Computed values

trigonal TaW2SnSe3S5 (space group P3m1), (0001)-plane biaxial strain: +1.6%; rev-vdW-DF2 (remark: doubtful: the result may owe much to the strain of another method's geometry); density of states within about 0.4 eV of the Fermi level 0.319 states/eV per atom
tetragonal CuGeO2 (space group P4/nmm), lattice parameters set to SnGeO2 values; rev-vdW-DF2; mean distance to the nearest neighbour 1.962 Å; mean distance from the Cu site to its 4 nearest neighbours 1.907 Å
CdI2-type hafnium diselenide; rev-vdW-DF2; density 7.496 g/cm³; mean distance to the nearest neighbour 2.674 Å; lattice constant a 3.735 Å; lattice constant c 6.171 Å; mean distance from the Hf site to its 6 nearest neighbours 2.674 Å; vs observed: density = 7.46 g/cm³, a = 3.75 Å (hexagonal)
rock-salt titanium nitride, uniaxial strain ε = +1% along [110]; LDA; density of states within about 0.2 eV of the Fermi level 0.409 states/eV per atom; mean Fermi velocity 7.191 10⁵ m/s
tetragonal ordered Hf0.8Ti0.2N (space group I4/mmm); r²SCAN (remark: doubtful: it includes the strain energy of another functional's geometry); energy of formation -1.97 eV/atom
hexagonal ordered In0.5Ga0.5S0.5Se0.5 (space group P-6m2); rVV10; volume 26.6 Å³/atom
HfZr2TiO8 (space group Cmmm); PBE; calculated smallest direct gap 2.514 eV
cupric oxide (CuO), two-dimensional crystal, uniaxial strain εyy = -1.2%, y in-plane and ⊥ shortest lattice vector; PBEsol; density of states within about 0.2 eV of the Fermi level 0.440 states/eV per atom; uniaxial stress, positive in tension -0.906 N/m
RuFeTe2Se2 (space group P2/m), +1% biaxial strain in the (100) plane; r²SCAN (remark: doubtful); lowest optical phonon at the zone centre (negative if imaginary) 113.7 cm⁻¹
rhombohedral Zn5Sn (space group R32); LDA; density of states within about 0.2 eV of the Fermi level 0.266 states/eV per atom
MgGeO2 (space group P4mm); rev-vdW-DF2 (remark: doubtful); hole mass (harmonic mean over directions) 1.857 m_e
orthorhombic La2LuNbO7 (space group Ama2); LDA; energy of formation -3.72 eV/atom